1. Rh₉Si₂Y₃Zn₃ (space group #189): r2SCAN 3p-projected electron count per Si site in the occupied bands 2.7, occupied Si 3p band center relative to the Fermi level -4.27 eV
2. In3Al (space group R-3m): r2SCAN imaginary dielectric function ε_2 (interband only) at 3 eV 3.4, imaginary dielectric function ε_2 (interband only) at 5 eV 0.71
3. CsK2PuF6 (space group R3): r²SCAN shifted to the HSE06 gap absorption threshold for vertical transitions at α = 1 μm⁻¹ 5.67 eV, calculated absorption threshold measured from the band-gap energy 2.14 eV, absorption threshold for vertical transitions at α = 10 μm⁻¹ 6.40 eV, direct contribution to the absorption coefficient at 589 nm 0.00 per μm, photovoltaic efficiency limit of a 0.5 μm film from direct optical transitions 0.1 %
4. BrCl₂GeITl₂ (space group #107): r²SCAN+rVV10 electron effective mass for density of states calculations 0.94 mₑ, 300 K effective density of conduction-band states N_C 2.3e+19 cm^-3, CB1–CB2 separation 0.00 eV, hole effective mass 0.19 mₑ, m_h* (DOS) 0.47 mₑ, N_v at 300 K 8.1e+18 cm^-3
5. Ag₂Ba₄Rh (space group #12): r2SCAN ρ × λ (worst axis) 54.7 ×10⁻¹⁶ Ω m²
6. AuPt₃Th₄ (space group #44): r2SCAN heat of formation -1.15 eV/atom
7. CsI₄K₂Tl (space group #10): r²SCAN+rVV10 shifted to the HSE06 gap refractive index in the long-wavelength limit 1.86, high-frequency dielectric constant ε_∞ 3.46, index of refraction at 589 nm 1.92, birefringence Δn at long wavelengths 0.020, 589 nm birefringence 0.025, Abbe number 19
8. CuGe₂Ni₃ (space group #74): r2SCAN DOS at the Fermi level 0.45 per eV per atom